Within PBEsol on r2SCAN geometries, silver diffusion by exchange with a vacancy in hexagonal MoC (P-6m2, #187) (at a C lattice site with a paired C vacancy, rich limits bounded by the pure elements or by spontaneously forming vacancies, no competing compounds included) (remark: the same calculation in r2SCAN missed its lab check; an upper bound; diffusion in real samples may be far faster) is found to have an E<sub>a</sub> for diffusion, equilibrium c<sub>v</sub>, Mo-rich of 3.76 eV and an E<sub>a</sub> for diffusion, equilibrium c<sub>v</sub>, C-rich of 4.21 eV.
Within r2SCAN+rVV10, initially bare tetragonal SrTiO3(001), TiO2-ended, after adsorbing 9.9 HF per nm² (1.21 nm² cell) (remark: a rebuilt layer, which a real surface needn't reach) is found to have a mean net atomic charge (Bader) of added H with 1 O neighbors of 0.65 e and an average H–O distance for added H with 1 bonded O neighbours of 0.995 angstrom.
The etch step (*Ge)GeF3 + F(g) → *Ge• + GeF4(g) (F• breaking the last Ge-Ge back bond; once the site has reacted with 2 HF) on (2×1) Ge(100) with H on every dimer atom, one each (in-plane supercell area: 1.28 nm2) was studied in r2SCAN+rVV10 (remark: not checked against measurements; its electronic state is in doubt), where its reaction energy with products still adsorbed, relative to the separated reactants equals -2.96 eV and its E<sub>des</sub> of the gaseous product equals 0.39 eV.
Within r2SCAN+rVV10, one Ar atom in amorphous GeSe (at one cell's lowest site, centred 3.42 Å from the nearest atom of the undisturbed glass, closest contact Ar to Se 3.55 Å) (remark: not checked against measurements; a learned potential made the glass) is found to have a ΔE<sub>sol</sub> (free gas → dissolved state, negative if exothermic) of -0.25 eV and a ZPE correction to E<sub>sol</sub> of 0.01 eV.
Within r2SCAN, an ordered alloy with Ni on 1 of 16 Ru sites in Ru (P63/mmc) (neutral Ru15Ni cell of symmetry P-6m2, in tension along [0001], other stresses relaxed) (remark: run without spin, though a magnetic state lies lower at the highest stress) is found to have a stored elastic energy at 1% elongation of 2.2 meV atom⁻¹, a stored elastic energy at 2.5% elongation of 13.6 meV atom⁻¹, a stored elastic energy at 5% elongation of 51.9 meV atom⁻¹, a stored elastic energy at 7.5% elongation of 110.6 meV atom⁻¹, a stored elastic energy at 8.8% elongation of 145.7 meV atom⁻¹ and a stored elastic energy at 10% elongation of 182.8 meV atom⁻¹.
Within ωB97M-V without VV10//ωB97X-D3(BJ), gaseous Mo(vtms)(CO)5 (name: pentacarbonyl(vinyltrimethylsilane)molybdenum) (remark: not checked against measurements) is found to have a mean static electronic polarizability ⟨α⟩ of 31.2 Å³.
Within PBEsol, germanium diffusing interstitially in zinc-blende GaP (F-43m, #216) (path: the lowest for long-range travel, charge +2) (remark: not checked against measurements) is found to have a migration energy barrier of 1.32 eV.
Within r2SCAN ΔSCF, the S<sub>As</sub>–Vac<sub>Ga</sub> center in zinc-blende GaAs (charge -2, atom: As with 3 Ga at 2.42 to 2.43 Å, 2.2 Å from the defect) (remark: such values missed their lab check; one k-point can split like atoms by about 0.3 eV) is found to have an As 3d core-level shift relative to the perfect crystal of -1.14 eV, an As 3d initial-state CLS vs. defect-free bulk of -1.12 eV and a screening contribution to the As 3d binding-energy shift with respect to the pristine crystal of -0.02 eV.
Within r2SCAN, an O vacancy with added S near the HfO<sub>2</sub>/Si(001) interface (depth 0.3 Å into a-HfO<sub>2</sub> above interface 1, the upper Si(001) face) (remark: one site in one model; the defect moves or rebonds away from this site; a nearby site is lower; includes a wider rearrangement of the stack; not checked against measurements) is found to have an E<sub>b</sub> vs. free S atom (E<sub>F</sub> = E<sub>V</sub> of Si, positive if bound) of 5.57 eV.
Within r2SCAN+rVV10, a wurtzite Zn<sub>0.67</sub>Mg<sub>0.33</sub>O(0001) film sandwiched between two Ta(110) electrodes under short-circuit boundary conditions (thickness 8 cation planes, ordered alloy, minority cation in zigzag chains, electrode bcc Ta strained to match the film, single polar domain) (remark: not checked against measurements) is found to have an average out-of-plane polar off-centering of cations relative to anions in the bulk of 0.61 angstrom.
solid Ga(C8H7F3NO2)3 (C8H7F3NO2 has SMILES Cc1nc(C=C([O-])C(F)(F)F)oc1C) (molecular crystal, space group Pbca, 8 formula units per primitive cell, hypothetical packing copied from the Al analogue) was studied in rev-vdW-DF2 (remark: this method missed its lab check on differences between like compounds; this functional's sublimation energies depend on the pseudopotentials), where its energy of sublimation in the static-lattice approximation equals 159.3 kJ mol⁻¹, its molar enthalpy of sublimation at T = 298 K, taken as the electronic sublimation energy minus 2RT equals 154.3 kJ mol⁻¹, its static sublimation energy without molecular relaxation equals 167.4 kJ mol⁻¹ and its intramolecular energy change on going from the crystal conformation to the relaxed gas-phase conformation equals -8.1 kJ mol⁻¹.
the reactant complex (RC) for the abstraction IrH(CO)<sub>4</sub>(g) + O(g) → Ir(CO)<sub>4</sub>(g) + OH(g) (triplet spin state) was studied in ωB97X-D3(BJ), where its Ir–H distance (bond broken in the reaction) equals 1.62 angstrom, its Mayer bond order for the iridium–hydrogen bond that undergoes cleavage in the reaction equals 0.77, its r_O–H (bond formed during the reaction) equals 3.08 angstrom and its MBO of the O–H bond that forms in the reaction equals 0.00.